DFT results

trigonal ordered Mg0.25Hg0.125Zn0.625Se (P3m1, trigonal) by PET-OMat-S+D3(BJ) (machine-learned potential) -> shear modulus (Hill average) 20.38 GPa, Young's modulus (Hill average) 54.53 GPa, elastic constant C11 84.42 GPa, elastic constant C12 43.96 GPa, elastic constant C13 36.42 GPa, elastic constant C33 103.2 GPa